Calculated properties

Mg2AuGaSe4 (I-42m, No. 121), (100) slab, 8.9 Å slab by r²SCAN -> ionization energy 6.13 eV
Ti2Bi (I4/mmm, No. 139), (100) slab, 4.1 Å slab by HSE06 -> density of states within about 0.2 eV of the Fermi level 1.067 states/eV per atom
Mg2Cd3S2Se3 (Cm, No. 8) by MACE-MPA-0+D3(BJ) (machine-learned potential) -> lowest optical phonon at the zone centre (negative if imaginary) 28.03 cm⁻¹
NbPd5 (C2/m), Pt substituting for Pd (site 2 of 3), 20% Pt by r²SCAN -> density of states within about 0.4 eV of the Fermi level 0.742 states/eV per atom
γ-TiAl (P4/mmm, No. 123), Ni dopant on an Al site (Ni_Al), sublattice concentration 1/16 by BEEF-vdW -> density of states within about 0.4 eV of the Fermi level 0.942 states/eV per atom
Y2IrRh (Fm-3m, No. 225), Ni dopant on an Ir site (Ni_Ir), sublattice concentration 1/8 by PET-OMat-S (machine-learned potential) -> substitution energy 0.98 eV
Ba2Sc2CuAgSe6 (Pm) by LAK (remark: doubtful: it includes the strain energy of another functional's geometry) -> energy of formation -1.61 eV/atom
WTiMo2S8 (P3m1, No. 156) by HSE06+D3(BJ) -> density of states within about 0.4 eV of the Fermi level 0.094 states/eV per atom